DFT results

Calculations on the reaction MoO2Cl2 → MoO2Cl* + Cl* at a full inhibitor layer of butanal (bound by butanal → C4H7O* + ½ H2; 5.6 per nm²) on clean TiN(100) surface (lateral cell area: 1.78 nm²) with optB88-vdW//r2SCAN+rVV10 (remark: not checked against measurements) yield a reaction energy (from the separated reactants to the adsorbed products) of -0.94 eV.